compound & symmetry & system & method & remark & result \\
\hline
sapphire (Al$_{2}$O$_{3}$) & - & Zr on the Al site, charge +1 & HSE06 & - & separation between the zirconium atom and each of its 3 nearest oxygen atoms 1.97 Å; Zr–O bond-stretching force constant (3 nearest O neighbours) 16.2 eV/Å²; interatomic distance r between Zr and its 4th–6th closest O atoms 2.14 Å; Zr–O stretching force constant for the 4th to 6th nearest O atoms 5.2 eV/Å² \\
monoclinic ZrO$_{2}$ & P2$_{1}$/c, No. 14 & - & HSE06 & - & interatomic distance r between Zr and its 4th–5th closest O atoms 2.17 Å; Zr–O stretching force constant for the 4th to 5th nearest O atoms 2.9 eV/Å²; Zr–O distance (6th nearest O atom) 2.24 Å; spring constant along the line from zirconium to the 6th closest oxygen atom 1.4 eV/Å²; Zr–O distance (7th nearest O atom) 2.24 Å; spring constant along the line from zirconium to the 7th closest oxygen atom -0.1 eV/Å² \\
ZnInGaO$_{4}$ & R3m, No. 160 & Zr on the Zn site, ordered model, charge +2 & PBEsol & its small supercell probably lowers the symmetry & separation between the zirconium atom and each of its 3 nearest oxygen atoms 1.99 Å; Zr–O bond-stretching force constant (3 nearest O neighbours) 13.9 eV/Å²; Zr–O distance (4th nearest O atom) 1.99 Å; spring constant along the line from zirconium to the 4th closest oxygen atom 12.6 eV/Å²; Zr–O distance (5th nearest O atom) 2.33 Å; spring constant along the line from zirconium to the 5th closest oxygen atom 1.3 eV/Å² \\